Crystal; Case; Method; Remark; Result
reconstructed bare m-HfO2 (001), with O swapped for 2 F at 11.4 nm⁻²; recoil ejection of HfF from the surface, collective outward surface-normal recoil of 20.23 eV on HfF with its co-shared ligands, 2 Hf-O, 4 Hf-F and 1 F-Hf substrate bonds, Hf 1.22 Å below the highest atom, 1.06 nm² cell, 0 K, one trajectory; r2SCAN molecular dynamics; may be off, as the trajectory didn't conserve energy well; "angle of its flight from the normal (as the HfF4 comes clear) 26 degrees; kinetic energy of its lateral motion (as the HfF4 comes clear) 0.41 eV; kinetic energy of its rotation and vibration (as the HfF4 comes clear) 2.25 eV; kinetic energy of the slab (as the HfF4 comes clear) 3.33 eV; largest displacement in the slab (as the HfF4 comes clear) 4.17 Å"
initially adsorbate-free Al(110) slab with O added at an areal density of 1.1 nm⁻²; recoil ejection of AlO from the surface, recoil of 6.105 eV along the outward normal given to the entire AlO group with the ligands it shares with neighbours, 6 Al–Al and 2 O–Al surface bonds, Al 0.43 Å beneath the top atom, cell area 0.90 nm², 0 K, one trajectory; r2SCAN molecular dynamics; -; "angle of its flight from the normal (as the Al2O comes clear) 39 degrees; kinetic energy of its lateral motion (as the Al2O comes clear) 0.21 eV; kinetic energy of its rotation and vibration (as the Al2O comes clear) 1.31 eV; kinetic energy of the slab (as the Al2O comes clear) 0.20 eV; largest displacement in the slab (as the Al2O comes clear) 0.44 Å"
free-OH-terminated a-SiO2, reconstructed, then dosed with HF at 5.5 nm⁻²; recoil ejection of H from the surface, kick along the outward normal to the H atom and not to its ligands, which has 1 H-F bond to the surface or its ligands and lies 2.42 Å below the highest atom, 1.45 nm² cell at 0 K, one trajectory after a recoil of 6.378 eV; r2SCAN molecular dynamics; a learned potential made the glass; "angle of its flight from the normal (as the H comes clear) 21 degrees; kinetic energy of its lateral motion (as the H comes clear) 0.03 eV; kinetic energy of the slab (as the H comes clear) 0.25 eV; largest displacement in the slab (as the H comes clear) 0.37 Å"